Simulation summary

Calculations on a Zn atom (bonded to 4 O; 2.93 Å from the defect) at an O vacancy holding two H (charge 0; as two H on metals; the missing O was bonded to 3 Ga; nearest metals Ga at 1.8 Å, Ga at 2.1 Å, Ga at 2.2 Å, Ga at 3.1 Å and Zn at 3.4 Å) in amorphous Ga-Zn oxide (Ga:Zn = 5:1) with HSE06 on r²SCAN geometries (remark: such values missed their lab check; a learned potential made the glass) yield a ⁶⁷Zn C_Q of -17.9 MHz.
With one-shot HSE06 on r²SCAN+rVV10 orbitals and geometries, we obtain for a free-standing (111) film of 6 cation layers cut from monoclinic (P21/c) HfO2 (bare, doped with 1 La for Hf and 1 interstitial H per 49 Å² cell, dopants in the second cation layer) (remark: not checked against measurements; the k-mesh can miss a band edge) an ionization energy of the surface near the dopants of 7.30 eV, an ionisation potential of the surface furthest from the dopants of 7.59 eV, a dopant-side electron affinity of 1.88 eV, an E_vac − E_CBM at the far surface of 2.16 eV and a calculated VBM–CBM gap (counting any surface states) of 5.42 eV.
Calculations on the aqueous conversion of [WCl(OH)3(H2O)2] (distorted octahedral, triplet) to [WOCl(OH)(H2O)3] (octahedral, singlet) (balanced by liquid water) with ωB97M-V/SMD//B3LYP-D4 with no outer waters (remark: not checked against measurements) yield a Gibbs energy change under standard-state conditions at 25 °C of 43.1 kJ mol⁻¹.
Calculations on cyclo[C(C(CH)(CH3))CHCHC(CH3)(O)CHCH]* → cyclo[C(C(CH)(CH3))CCHC(CH3)(O)CHCH]* + H* on Ru(10-11) with optB88-vdW//rev-vdW-DF2 (remark: the same calculation in rev-vdW-DF2 missed its lab check) yield a reaction barrier measured from the adsorbed reactant of 0.42 eV.
With r²SCAN+rVV10, we obtain for the reaction AsH3(g) → AsH2* + H* (dissociative adsorption; AsH2 goes to the B atom and H to the Ge atom) at the two atoms of one dimer (bare Ge and bare B) on clean (001) surface of germanium with 2×1 periodicity (2.56 nm² cell) (remark: this method missed its lab check on barriers) a surface reaction barrier from the adsorbed reactant, E_act of 0.69 eV, an ETS relative to separated reactants of -0.21 eV and a ΔE‡_rev of 1.37 eV.
With DD-PBE0 on HSE06 geometries, we obtain for the aluminum-phosphorus pair (Al_Si–P_Si) in N2OSi2 in Cmc21 (charge -1, spin 1/2, about C1 symmetry, nucleus: O with 2 Si at 1.61 to 1.62 Å, 3.88 Å from the atom with the most spin) (remark: this charge is never the stable one) a ¹⁷O isotropic hyperfine coupling constant of -7.66 MHz, an axial component of the ¹⁷O hyperfine tensor, (A∥ − A_iso)/2 of -0.71 MHz, a quadrupolar coupling constant χ of oxygen-17 of -5.28 MHz and a Voronoi atomic spin population ρ of 0.006 electrons.
Calculations on the decomposition of SiH2Cl2* to SiHCl2* + H* over silicon-terminated Mo3Si(110) with preadsorbed fluorine (14.8 atoms/nm²) (1.35 nm² cell) with harmonic transition-state theory on rev-vdW-DF2 (remark: this method missed its lab check on clean surfaces' barriers; the surface itself rearranges; the layer rearranges into a lower form than its reference; it may split as it lands; the layer has a lower arrangement that the search missed; counts from the reactant's rearranged layer; may include a further rebuilding of the surface) yield a log10(kf/s⁻¹) at 200 °C of -3.6, a log10(kf/s⁻¹) at 300 °C of -1.0 and a log10(kf/s⁻¹) at 400 °C of 0.9.
With rev-vdW-DF2, we obtain for an ordered monolayer of the carboxylic acid C12H22O2 (R-COOH → RCOO* + ½ H2, R = undec-10-enyl) on pristine (110) facet of Mo (4.77 molecules per nm², 1 per cell) (remark: not checked against measurements) a bare-substrate work function of 4.83 eV.
Calculations on the bismuth impurity atom on the (111) facet of Cu in Fm-3m (unreconstructed, with the A step (close-packed, with a square microfacet), on the vicinal (557) surface with terraces 12.4 Å wide, one Bi per 7.6 Å of step, with Bi in place of a top-layer Cu atom in the terrace's middle) with PBEsol (remark: converged only to about 0.04 eV) yield a ΔΦ relative to the clean surface of -0.22 eV.
Calculations on a bilayer of MoSiGeN4 (N-Ge-N-Mo-N-Si-N from the bottom) on MoSiGeN4 (N-Si-N-Mo-N-Ge-N from the bottom) midway between AbBcBbA BaAcAaB and AbBcBbA CbBaBbC stacking (sites lettered from the bottom, anions in capitals) with LDA (remark: not checked against measurements) yield an energy above the AbBcBbA BaAcAaB stacking of 30.48 meV per unit cell and an interlayer separation measured between the facing planes of atoms of 2.987 Å.
Calculations on InP (110) surface, bare before adsorption, with 24.5 × 10¹⁴ O atoms/cm² adsorbed (1.47 nm² cell) with rev-vdW-DF2//r²SCAN+rVV10 (remark: a rebuilt layer, which a real surface needn't reach; r2SCAN+rVV10 missed its lab check on level shifts) yield a shift of the vacuum level from the unmodified surface, relative to the potential deep in the slab of 1.70 eV.
Calculations on the magnesium-phosphorus pair (Mg_Si–P_C) in 4H-CSi (on the quasi-cubic site of C and the quasi-cubic site of Si, net spin 2 μB at charge +1 and 1 μB at charge 0) with DD-r²SCAN (remark: the spin is unsure; such values missed their lab check) yield a ΔE_rel at q = +1, initial geometry q = 0 of 0.38 eV, a Huang–Rhys factor in charge state +1, starting from the geometry of charge state 0 of 6.2, an effective vibrational energy ħΩ of the charge +1 state along the +1/0 configuration coordinate of 54 meV, a ΔE_rel at q = 0, initial geometry q = +1 of 0.42 eV, a Huang–Rhys factor in charge state 0, starting from the geometry of charge state +1 of 6.5 and an effective vibrational energy ħΩ of the charge 0 state along the +1/0 configuration coordinate of 58 meV.